First-principles data

Within DLPNO-CCSD(T)/CBS//B3LYP-D4 plus ωB97M-V/SMD solvation, the aqueous Si(OSiH3)(OH)F-OSiH3 + F⁻ reaction (Si–O cleavage, SiO2 cluster model) (3 extra explicit H2O, [etchant] = 1 M, associative pathway) (remark: this method missed its lab check; the change with temperature is unreliable) is found to have a log10(k_Eyring/s⁻¹) per bond at 80 °C with 1 mol/L etchant of -0.2. the Ge(SiH3)(OH)2-SiH3 + OH⁻ + N(CH3)4⁺ reaction (aqueous, Ge-Si cleavage, SiGe cluster model) (associative mechanism, 3 additional explicit waters, preformed etchant complex at 1 mol/L) was studied in PBE0-D3(BJ)/SMD//B3LYP-D4 (remark: this method missed its lab check; the change with temperature is unreliable; ωB97M-V's barriers for Ge and SiGe are far above those from measured etch rates), where its log10 of the pseudo-first-order Eyring rate constant per bond in s⁻¹ at 80 °C and 1 mol/L preassociated etchant equals 1.6. Within DLPNO-CCSD(T)/CBS//B3LYP-D4 plus ωB97M-V/SMD solvation, the aqueous oxidation of the Si-Si bond of Si(OH)3-SiH3 (a cluster model of silicon) by peracetic acid (3 further explicit waters, etchant at 1 mol/L, multistep oxidation) (remark: this method missed its lab check; the change with temperature is unreliable) is found to have a log10(k_Eyring/s⁻¹) per bond at 80 °C with 1 mol/L etchant of -2.8. the aqueous InCl2(H2O)-SbH2 + H3PO4 reaction (In–Sb cleavage, InSb cluster model) (explicit solvation by 3 further H2O, 1 mol dm⁻³ etchant, mechanism in which the metal first coordinates the new ligand) was studied in r²SCAN-D4/SMD//B3LYP-D4 (remark: this method missed its lab check; the change with temperature is unreliable; the metal has fewer neighbors than in many solids, so may react far more easily than its film; the metal may hold too few waters; ωB97M-V's barriers on metals are below measured ones), where its log10(k_Eyring/s⁻¹) per bond at 80 °C with 1 mol/L etchant equals -1.9 and its log10(k_Eyring/s⁻¹) per bond at 160 °C with 1 mol/L etchant equals -0.9. Within DLPNO-CCSD(T)/CBS//B3LYP-D4 plus ωB97M-V/SMD solvation, the aqueous cleavage of the Si-H bond of Si(SiH3)2F-H (a cluster model of silicon) by OH⁻ (3 further explicit waters, etchant at 1 mol/L, associative path) (remark: this method missed its lab check; the change with temperature is unreliable) is found to have a log10(k_Eyring/s⁻¹) per bond at 80 °C with 1 mol/L etchant of 4.8. Within LC-ωPBE-D3(BJ)/SMD//B3LYP-D4, the aqueous cleavage of the Si-O bond of Si(OSiH3)2(CH3)-OSiH3 (a cluster model of a low-k organosilicate) by HF (3 further explicit waters, etchant at 1 mol/L, associative path) (remark: this method missed its lab check; the change with temperature is unreliable) is found to have a log10(k_Eyring/s⁻¹) per bond at 80 °C with 1 mol/L etchant of 0.2. Within DLPNO-CCSD(T)/CBS//B3LYP-D4 plus ωB97M-V/SMD solvation, the aqueous cleavage of the B-F bond of [B(OH)2F-F]⁻ by water (3 further explicit waters, in pure water, dissociative path) (remark: this method missed its lab check; the change with temperature is unreliable) is found to have a log10 of the Eyring rate constant per bond (s⁻¹) in pure water at 80 °C of 2.0 and a log10 of the Eyring rate constant per bond (s⁻¹) in pure water at 160 °C of 2.6. Within LC-ωPBE-D3(BJ)/SMD//B3LYP-D4, the aqueous oxidation of the Si-C bond of SiF3-CH3 (a cluster model of a low-k organosilicate) by HO2⁻ (stepwise oxidation mechanism, 3 additional explicit waters, etchant concentration 1 mol/L) (remark: this method missed its lab check; the change with temperature is unreliable; B3LYP-D4 and ωB97M-V disagree, so the saddle may be misplaced) is found to have a log10(k_Eyring/s⁻¹) per bond at 80 °C with 1 mol/L etchant of -10.8. the aqueous cleavage of the Si-N bond of Si(NH2)2F-NHSiH3 (a cluster model of silicon nitride) by HF with H3O⁺ (3 further explicit waters, etchant at 1 mol/L, its parts already together, associative path) was studied in LC-ωPBE-D3(BJ)/SMD//B3LYP-D4 (remark: this method missed its lab check; the change with temperature is unreliable; probably overstates the barrier, as another protonated group would leave first; ωB97M-V's Si-N barriers are far below those from measured etch rates), where its log10 of the pseudo-first-order Eyring rate constant per bond in s⁻¹ at 80 °C and 1 mol/L preassociated etchant equals 8.0. Within LC-ωPBE-D3(BJ)/SMD//B3LYP-D4, aqueous-phase silicon–nitrogen bond hydrolysis assisted by NH3 in silicon nitride modeled as the Si(NHSiH3)2F-NHSiH3 cluster (3 extra explicit H2O, [etchant] = 1 M, associative pathway) (remark: this method missed its lab check; the change with temperature is unreliable; a lower path may exist; ωB97M-V's Si-N barriers are far below those from measured etch rates) is found to have a log10(k_Eyring/s⁻¹) per bond at 80 °C with 1 mol/L etchant of 3.6. Ge-H hydrolysis of GeH(GeH3)2-H by H2O (Ge cluster model, aqueous) (4 additional explicit water molecules, pure water, direct pathway without an adduct) was studied in PBE0-D3(BJ)/SMD//B3LYP-D4 (remark: this method missed its lab check; the change with temperature is unreliable; ωB97M-V's barriers for Ge and SiGe are far above those from measured etch rates), where its log10 of the Eyring rate constant per bond (s⁻¹) in pure water at 80 °C equals -15.1 and its log10 of the Eyring rate constant per bond (s⁻¹) in pure water at 160 °C equals -11.8. Ga-P bond breaking by acid hydrolysis (H3O⁺, aqueous) in the Ga(OH)2(H2O)-PH2 cluster model of GaP (hydrolysis in 1 M etchant with 3 extra explicit solvent waters) was studied in PBE0-D3(BJ)/SMD//B3LYP-D4 (remark: this method missed its lab check; the change with temperature is unreliable; the metal has fewer neighbors than in many solids, so may react far more easily than its film; the metal may hold too few waters; ωB97M-V's barriers on metals are below measured ones), where its log10(k_Eyring/s⁻¹) per bond at 80 °C with 1 mol/L etchant equals 4.8 and its log10(k_Eyring/s⁻¹) per bond at 160 °C with 1 mol/L etchant equals 5.3. the Si–O bond-breaking reaction of the SiO2 model cluster SiF3-OSi(OH)3 with HF and AcOH in water (associative mechanism, 3 additional explicit waters, preformed etchant complex at 1 mol/L) was studied in PBE0-D3(BJ)/SMD//B3LYP-D4 (remark: this method missed its lab check; the change with temperature is unreliable), where its log10 of the pseudo-first-order Eyring rate constant per bond in s⁻¹ at 80 °C and 1 mol/L preassociated etchant equals 7.0. Within PBE0-D3(BJ)/SMD//B3LYP-D4, the cleavage of the Ge–H bond in the germanium cluster model GeH(GeH3)(OH)–H by HF in aqueous solution (microsolvated by 3 additional H2O, c(etchant) = 1 mol/L, direct path without an adduct) (remark: this method missed its lab check; the change with temperature is unreliable; ωB97M-V's barriers for Ge and SiGe are far above those from measured etch rates) is found to have a log10(k_Eyring/s⁻¹) per bond at 80 °C with 1 mol/L etchant of -5.7. Within PBE0-D3(BJ)/SMD//B3LYP-D4, the aqueous oxidation of the Si-Si bond of Si(OH)-Si across the dimer of a nine-atom cage cut from Si(100) and capped with H (a cluster model of silicon) by HO2⁻ (stepwise oxidation mechanism, 3 additional explicit waters, etchant concentration 1 mol/L) (remark: this method missed its lab check; the change with temperature is unreliable) is found to have a log10(k_Eyring/s⁻¹) per bond at 80 °C with 1 mol/L etchant of 6.0. the aqueous cleavage of the Si-H bond of Si(OH)F2-H by water (3 further explicit waters, in pure water, associative path) was studied in ωB97M-V/C-PCM//B3LYP-D4 (remark: this method missed its lab check; the change with temperature is unreliable), where its log10 of the Eyring rate constant per bond (s⁻¹) in pure water at 80 °C equals -0.9 and its log10 of the Eyring rate constant per bond (s⁻¹) in pure water at 160 °C equals 0.3.